DFT results

Task: estimate the r2SCAN+rVV10 result for triclinic In$_6$HgTe$_4$ (P-1).
Answer: density of states at the Fermi level 0.31 per eV per atom

Task: estimate the DFT-r2SCAN result for hexagonal Ti$_2$Ge (P-62m).
Answer: d$_{NN}$(Ti–Ge) 2.51 Å

Task: estimate the r2SCAN+rVV10 result for orthorhombic InSmBa$_2$Te$_5$ (Cmc2$_1$).
Answer: Ba 5p orbital occupancy per atom 6.0, occupied Ba 5p band centre relative to the VBM -12.96 eV, Sm 5d orbital occupancy per atom 1.9, In 5s orbital occupancy per atom 1.1, occupied In 5s band centre relative to the VBM -5.97 eV and In 5p orbital occupancy per atom 1.8

Task: estimate the DFT-r2SCAN result for hexagonal InAg$_4$Sc (P6/mmm).
Answer: Drude plasma energy ħΩ_p 4.92 eV, rms band velocity at the Fermi level 5.84 ×10⁵ m/s, ρ$_{0λ}$ product 12.4 ×10⁻¹⁶ Ω m², minimum plasma frequency 3.79 eV, ω$_p$,max 5.40 eV and ρ$_{0λ}$ along the best axis 10.5 ×10⁻¹⁶ Ω m²

Task: estimate the DFT-r2SCAN result for monoclinic WK$_5$O$_6$ (C2/m).
Answer: ρλ product along the least favorable axis 241 ×10⁻¹⁶ Ω m² and transport spin polarisation -100 %

Q: What does DFT-r2SCAN give for tetragonal Al$_3$Pt$_4$La$_2$Si (P-4m2)?
A: The bare intraband plasma frequency ħω_p is 4.15 eV, the smallest principal value of unscreened ħω_p is 2.07 eV, the −Re(ε)/Im(ε) at a wavelength of 633 nm is 0.38, the total solar absorptance of an opaque surface is 40 %, the light transmittance τ$_v$ of a 10 nm layer is 35 % and the mean ε2 over 800–2500 nm (interband only, no Drude term) is 39.

Q: What does r2SCAN+rVV10 give for monoclinic C$_8$H$_{12}$Br$_2$Se (C2/c)?
A: The Bader partial charge averaged over C sites is -0.02 e, the Bader partial charge averaged over H sites is 0.04 e, the Bader partial charge averaged over Se sites is 0.15 e and the Bader partial charge averaged over Br sites is -0.23 e.

Q: What does DFT-r2SCAN give for tetragonal Ga$_4$Pd$_3$RhCa$_2$ (P-4m2)?
A: The density of states at the Fermi level is 0.38 per eV per atom.

Task: estimate the r2SCAN+U result for monoclinic FeMnLa$_2$O$_6$ (C2/m).
Answer: calculated dE_g^dir/d ln V 3.39 eV, logarithmic volume derivative of the magnetic moment 0.18 and bulk modulus under hydrostatic loading 161 GPa

Task: estimate the DFT-r2SCAN result for Ca8CuAg2 (Cm).
Answer: average volume of calcium atoms by Bader partitioning 23.5 Å^3, average volume of copper atoms by Bader partitioning 57.5 Å^3 and average volume of silver atoms by Bader partitioning 62.1 Å^3

Q: What does r2SCAN+rVV10 shifted to the HSE06 gap give for monoclinic HfTlSe$_2$F (P2$_1$/m)?
A: The calculated E$_{onset}$ − E$_g$ is 0.05 eV, the direct absorption onset at α = 10 μm⁻¹ is 2.42 eV, the α$_{direct}$ at λ = 589 nm is 1.4 per μm and the ideal solar cell efficiency η (thickness L = 0.5 μm, direct absorption) is 22.0 %.

Q: What does r2SCAN+U give for orthorhombic WNpRbO$_6$ (Imma)?
A: The formation enthalpy is -2.6 eV atom⁻¹.

Task: estimate the DFT-r2SCAN result for rhombohedral Mn$_2$Fr$_3$I$_8$ (R-3m).
Answer: molecular-field ordering temperature 162 K and Curie–Weiss temperature 161 K

Q: What does r2SCAN shifted to the HSE06 gap+SOC give for orthorhombic AtI (Cmcm)?
A: The index of refraction for a-polarized light (589 nm) is 2.21, the n (E ∥ b, λ = 589 nm) is 4.80 and the n (E ∥ c, λ = 589 nm) is 6.64.

Task: estimate the r2SCAN+rVV10 result for triclinic HgC$_{12}$N$_6$H$_8$Br$_2$ (P-1).
Answer: stiffness matrix element C$_{45}$ -2.1 GPa, stiffness matrix element C$_{46}$ 1.7 GPa and stiffness matrix element C$_{56}$ -2.0 GPa

Task: estimate the DFT-r2SCAN result for tetragonal InRh$_5$Sr$_2$B$_2$ (P4/mbm).
Answer: Sr-site V$_{zz}$ 15.7 ×10²¹ V/m², η$_Q$(Sr) 0.24, magnitude of the Sr quadrupole coupling constant 116 MHz, highest NQR transition frequency for Sr 19.2 MHz, In-site V$_{zz}$ 8.73 ×10²¹ V/m² and η$_Q$(In) 0.00

Task: estimate the r2SCAN+rVV10 result for C14H10CoN8O2 (C2/m).
Answer: b-axis hole effective mass 26 m₀

Task: estimate the r2SCAN+rVV10 result for hexagonal La$_3$SbN (P6$_3$/mmc) (remark: metallic, and in good metals electrons carry most of the heat).
Answer: ratio of bulk to shear moduli (K/G) 2.06, longitudinal wave speed c$_L$ 3.79 km/s, transverse elastic wave velocity v$_t$ 2.06 km/s, mean acoustic wave velocity 2.29 km/s, Θ$_D$ 231 K and lower limit of lattice thermal conductivity 0.50 W/m-K

Task: estimate the DFT-r2SCAN result for Nb6RhIr (Pm-3).
Answer: NN Nb–Nb separation 2.57 Å, d$_{NN}$(Nb–Ir) 2.88 Å and d$_{NN}$(Nb–Rh) 2.88 Å

Task: estimate the DFT-r2SCAN result for tetragonal Pd$_7$ScBa$_2$P$_3$ (I-4m2).
Answer: C$_{abs}$/V of a small sphere in water (400–700 nm) 20 μm²/μm³ and C$_{abs}$/V of a small sphere in water (700–1350 nm) 7.9 μm²/μm³

Q: What does DFT-r2SCAN give for monoclinic ZnLi$_2$GeO$_4$ (Pc)?
A: The ratio of bulk to shear moduli (K/G) is 2.00, the longitudinal wave speed c$_L$ is 6.03 km/s, the transverse elastic wave velocity v$_t$ is 3.30 km/s, the mean acoustic wave velocity is 3.68 km/s, the Θ$_D$ is 496 K and the lower limit of lattice thermal conductivity is 1.4 W/m-K.

Q: What does r2SCAN+rVV10 give for triclinic SnFrS$_3$ (P-1)?
A: The electron effective mass m* is 0.92 m₀.

Q: What does DFT-r2SCAN give for tetragonal Ru$_2$BaGe$_2$B (P4/mmm)?
A: The reflection dip wavelength λ$_{dip}$ is 460 nm and the reflectivity at the dip wavelength is 33 %.

Task: estimate the DFT-r2SCAN result for monoclinic TiZr$_2$N$_2$ (C2/m).
Answer: reflectance at 450 nm 50 %, reflectance at 550 nm 51 %, reflectance at 633 nm 52 % and reflectance at 650 nm 53 %